DFT results

Task: estimate the PBEsol result for InSb in Pmna (-3% uniaxial strain along [001]).
Answer: N(E) within ~0.4 eV of E_F 0.499 states/eV per atom and σ (uniaxial, tension positive) -2.987 GPa

Q: What does r2SCAN give for La4GeZrO10 in Amm2?
A: The E_form is -3.31 eV/atom.

Q: What does r2SCAN give for Co3CuAl4 in Pmmm?
A: The mass density is 6.112 g/cm³, the mean nearest-neighbour distance is 2.448 Å, the a-axis lattice constant is 2.920 Å, the lattice constant b is 4.019 Å, the c-axis length is 8.061 Å and the average nearest-neighbor distance at the 8-coordinate Co site is 2.475 Å.

Q: What does PET-OMat-S (machine-learned potential) give for WIr5Al4 in P4/mmm?
A: The atomic volume is 14.0 Å³ per atom.

Q: What does HSE06 give for TaMo6 in R-3m?
A: The atomic volume is 15.7 Å³ per atom.

Task: estimate the GFN1-xTB (tight binding) result for CGeSi3 in C2/m (P = 8 GPa).
Answer: atomic volume 16.6 Å³ per atom

Q: What does AM05 give for In2AlAs2Sb in P-3m1?
A: The calculated energy band gap is 0.00 eV.

Q: What does r2SCAN give for Mn3Ga in Fm-3m (remark: not the ground state)?
A: The mass density is 6.664 g/cm³, the mean nearest-neighbour distance is 2.667 Å, the a-axis lattice constant is 6.160 Å and the average nearest-neighbor distance at the 8-coordinate Mn site is 2.667 Å.
As measured, Mn3Ga (D0_3, Fm-3m) has a = 5.91 Å (cubic, out-of-plane parameter, film on V (001)). As measured, Mn3Ga (tetragonal, I4/mmm) has a density of 7184 kg/m³ (300 K, from X-ray cell).

Task: estimate the PBEsol result for AuAg6 in R-3m (P = 5 GPa).
Answer: atomic volume 16.2 Å³ per atom

Q: What does B1WC give for CsCuBr2I in I4/mmm (constrained to the CsAgBr2I lattice)?
A: The calculated lowest direct band-gap energy E_dir is 0.892 eV.

Q: What does PET-OMat-S (machine-learned potential) give for Fe3Pd4 in C2/m?
A: The E_form is -0.06 eV/atom.

Q: What does r2SCAN give for In2CuSn in Fm-3m (P = 4 GPa)?
A: The atomic volume is 21.4 Å³ per atom.

Task: estimate the WC result for trisilver arsenate (Ag3AsO4) in P-43n ((001) biaxial strain, ε_∥ = -3%, ε_⊥ = 0).
Answer: N(E) within ~0.4 eV of E_F 0.295 states/eV per atom

Q: What does PET-OMat-S (machine-learned potential) give for PtNi3Ge2 in P-6m2?
A: The E_form is -0.22 eV/atom.

Task: estimate the MS-PBEl result for Sc4PtZnAlGa in R3m.
Answer: N(E) within ~0.2 eV of E_F 0.495 states/eV per atom

Q: What does PET-OMat-S (machine-learned potential) give for PtPd3Ni4 in I4/mmm?
A: The atomic volume is 13.2 Å³ per atom.